Simulation summary

At the r2SCAN level, CrFeSb4 in P2/m shows an electronic density of states near the Fermi level (within about 0.2 eV) of 0.415 states/eV per atom, a spin polarization near the Fermi level of -50.82 % and a highest spin moment of any atom of 3.358 μB.
According to r2SCAN+SOC, the (110) surface of C3Hf4N in P4/mmm (11.4 Å film) has an electronic density of states near the Fermi level (within about 0.2 eV) of 0.146 states/eV per atom.
At the LDA level, a substitutional antimony impurity at the sulfur site (SbS) (site 1 of 2) in AlGaS3 in R32 (1 in 24) (remark: doubtful: it includes the strain energy of another functional's geometry) shows a ΔE_sub of 3.38 eV.
According to SOGGA, a substitutional cobalt impurity at the niobium site (CoNb) in Nb2O5 in P-1 (1 in 8) (remark: doubtful: it includes the strain energy of another functional's geometry) has a ΔE_sub of 8.93 eV.
According to HISS+SOC, B substituting for Ga (site 1 of 3) in InGa6Sb7 in P1 (1 in 12) has a calculated largest energy gap near the Fermi level of 0.924 eV and a calculated highest occupied to lowest unoccupied eigenvalue gap of 0.924 eV.
At the r2SCAN+rVV10 level, F substituting for O (site 3 of 3) in La2CrO6 in C2/c (1 in 24) shows a total spin moment per cell of 1 μB and a highest spin moment of any atom of 0.776 μB.
According to r2SCAN+D4+SOC, In2GaAs2Sb in P1 has a calculated highest occupied to lowest unoccupied eigenvalue gap of 0.032 eV.
According to HSE06, AsNSr2Zn in P2_1/m has an average volume per atom of 22.8 Å3/atom.